crystal, symmetry, theory, result
monoclinic calcium lanthanum iridium oxide Ca₂LaIrO₆, P2₁/c, r2SCAN meta-GGA, electric field gradient V_zz at Ir 25.9 ×10²¹ V/m²; EFG asymmetry parameter η at the Ir site 0.16; magnitude of the Ir quadrupole coupling constant 511 MHz; highest nuclear quadrupole resonance frequency of iridium 257 MHz
Co3Pt2Ga8, Cmmm, r2SCAN meta-GGA, universal anisotropy index (5G_V/G_R + K_V/K_R − 6) 0.28